{"formula": "KMnP", "sg": "P4/nmm", "xc": "DFT-r2SCAN", "isochoric specific heat at 298 K [J/(g K)]": 0.559}